Simulation summary

PW6B95-D3(BJ)//ωB97X-D3(BJ) gives gaseous Ni(CH2CHCH2)Cl a S–T gap (E_triplet − E_singlet) of 28.2 kJ/mol. r2SCAN-D4//PBE0-D3(BJ) predicts that gaseous HfI2 has a singlet → triplet spin-state energy ΔE of 10.6 kJ/mol. ωB97M-V//ωB97X-D3(BJ) gives gaseous RuO(NH2NH)F3 a S–T gap (E_triplet − E_singlet) of 3.5 kJ/mol. PW6B95-D3(BJ)//ωB97X-D3(BJ) gives gaseous Mo(N(CH3)2)3Cl a S–T gap (E_triplet − E_singlet) of 16.7 kJ/mol. r2SCAN-D4//PBE0-D3(BJ) gives gaseous [WEt5]2 (remark: a ground state's spin is unsure) a singlet → triplet spin-state energy ΔE of 5.0 kJ/mol. ωB97M(2)//PBE0-D3(BJ) gives gaseous Ru(PF3)4 a singlet → triplet spin-state energy ΔE of 51.6 kJ/mol. ωB97M(2)//PBE0-D3(BJ) gives gaseous CoCl(CO)4 (remark: a ground state's spin is unsure) a singlet → triplet spin-state energy ΔE of 180.3 kJ/mol. r2SCAN-D4//PBE0-D3(BJ) predicts that gaseous [Mo(NH2)5]2 (remark: a ground state's spin is unsure) has a singlet → triplet spin-state energy ΔE of 0.5 kJ/mol.